DFT results

adsorbate-free Si(100) with buckled Si-Si dimers in a p(2×2) arrangement, surface Si atom (bonded to 3 Si, and to B of the adsorbate; 0.3 Å below the adsorbate-free surface's top heavy atom) beside reacted BCl3 (split into BCl2 (on Si) and Cl (on Si)), adsorption density 0.85 nm⁻² by HSE06 ΔSCF on r2SCAN+rVV10 geometries (remark: its lab check passed, but had no case like this; other products may be lower) → Si 2p3/2 core-level binding energy (CLBE, from the surface's pre-adsorption vacuum level, aligned to one measured peak) 104.45 eV, Si 2p3/2 binding energy shift relative to the substrate peak 0.15 eV